First-principles data

Within AM05, the (100) surface of Ba4Sr4Ca5 (I4/m) (22.2 Å film) is found to have a density of states within about 0.2 eV of the Fermi energy of 1.475 states/eV per atom.

The (100) surface of Ta2Nb4CN5 (C2/m) (5.6 Å film) was studied in r2SCAN, where its surface energy σ equals 2.63 J/m^2.

Ga substituting for In in Mg6LaIn2 (P4/mmm) (1 in 8) was studied in BLYP, where its density of states within about 0.4 eV of the Fermi energy equals 0.471 states/eV per atom.

The (100) surface of Mg6CuZn (I4/mmm) (8.8 Å film) was studied in HSE06 (remark: doubtful), where its density of states within about 0.2 eV of the Fermi energy equals 0.313 states/eV per atom.

The (001) surface of ordered LiTe0.5S1.5 (P21/c) (11.5 Å film) was studied in rMS-RPBEl, where its electron affinity (EA) equals 4.23 eV.

Within PBEsol, PbSn2Se2Te (P21) is found to have a calculated largest spacing between adjacent energy levels near the Fermi level of 0.377 eV and a calculated gap between the highest occupied and lowest unoccupied levels of 0.377 eV.

Within PET-MAD-S 1.6 (machine-learned potential), a neutral Sc monovacancy (VSc) in ScRuGa (P-62m) (27-atom cell, from the pure elements) is found to have a defect formation energy of 3.56 eV.

Within PBEsol, K3Ta2PbO9 (P-3m1) is found to have a density of states within about 0.4 eV of the Fermi energy of 0.457 states/eV per atom.